compound & symmetry & case & method & result \\
\hline
cubic MoSrBa₂O₆ & Fm3̄m & - & r²SCAN & min. optical phonon freq. at Γ (imag. as negative) -139.9 1/cm \\
cubic YNaRbCsCl₆ & F4̄3m & -2.4% biaxial strain in the (001) plane & GGA-PBEsol & min. optical phonon freq. at Γ (imag. as negative) -51.92 1/cm; average ε∞ 2.853; zero-frequency electronic refractive index (directional average) 1.689; birefringence n∥ − n⊥ relative to the optic axis -0.001 \\
orthorhombic Al₄Cu₂Rh & Cmmm & - & HSE & min. optical phonon freq. at Γ (imag. as negative) 101.7 1/cm \\
tetragonal TiHfN & P4/nmm & - & PET-OMat-S (machine-learned potential) & min. optical phonon freq. at Γ (imag. as negative) 127.8 1/cm \\